DFT results

Q: What does PBEsol on r2SCAN geometries give for W on Al's site at the superlattice intrinsic stacking fault on (111) in Al3Sc [Pm-3m] (with a shift of 1/3[-1-12]) (remark: not checked against measurements)?
A: The segregation energy at the site closest to the fault plane (negative = bound) is -0.208 eV.

Task: estimate the HSE06 on r2SCAN geometries result for an O atom (bonded to 2 In, 1 Ga and 1 Zn; 3.55 Å from the defect) at interstitial H (charge -1; as H on metal; nearest metals Ga at 1.6 Å, Zn at 1.8 Å, Ga at 2.9 Å, In at 3.0 Å and Ga at 3.2 Å) in InGaZnO4 (amorphous) (remark: such values missed their lab check; a learned potential made the glass; usually not the lowest form at this charge).
Answer: ¹⁷O C_Q -4.36 MHz

Q: What does PBEsol give for the band of the Hf-N stretch of N bonded to two C and Hf (mixed with the rock of CH3 bonded to N; one mode per cell) at the reacting site before the step O-Hf(C5H5)(NMe2)2* → O-HfH(C5H5)(NMe2)* + MeN=CH2 (earlier: HfCp(NMe2)3 binds at O-H and loses NMe2 as HNMe2) on α-cristobalite SiO2(101) surface with 4.9 single silanol groups per nm² (cell covering 1.6 square nanometres)?
A: The bond length averaged over the stretching bonds is 2.006 Å.

Task: estimate the r2SCAN+rVV10 result for Hf0.5Zr0.5O2:Al (Pca2₁, 6.25% cation-site substitution, 1.56% of O sites vacant for charge balance) (epitaxial constraint: polar phase (111), biaxial strain +1%, orientation of lowest energy for this phase, 1 SQS, Hf15Zr15Al2O63).
Answer: cell volume normalized per cation site 33.53 Å³ and in-plane film stress, averaged over the two in-plane directions (tensile > 0) 2.7 GPa

Task: estimate the optB88-vdW//r2SCAN+rVV10 result for the reaction Hf(NMe2)4 → Hf(NMe2)3* + NMe2* (Hf(NMe2)4 = tetrakis(dimethylamido)hafnium) at a full inhibitor layer of ethanethiol (bound by EtSH → C2H5S* + ½ H2; 6.1 per nm²), less one molecule per cell, on bare Cu(111) (1.48 nm² cell) (remark: not checked against measurements; from a constrained structure, not a true saddle).
Answer: TS energy relative to separated reactants 1.79 eV and activation energy from the adsorbed state 2.74 eV

Q: What does LDA give for wurtzite GaN with 50% Y on the cation sublattice (relaxed lattice parameters and positions (zero stress), one Ga24Y24N48 SQS, no configurational averaging) (remark: not checked against measurements)?
A: The kt² is 21.5 %.

Q: What does vdW-DF2 give for AlMe3 adsorbed on bare RuAl(110) (coverage 1.00 per nm², intact) (remark: the same calculation in r2SCAN+rVV10 missed its lab check)?
A: The binding energy relative to ½ Al2Me6(g) (negative = more stable than the free dimer) is -0.60 eV.

Task: estimate the r2SCAN+rVV10 result for polar orthorhombic (Pca21) HfO2 with Al on 6.25% of the cation sites and Ta on 6.25% of the cation sites (stress-free, one quasi-random Hf28Al2Ta2O64 cell, uniform polarization reversal with the polar and spacer layers swapping roles).
Answer: average volume per cation in the transition-state structure 34.41 Å³ and calculated E_gap (at the transition state) 4.5 eV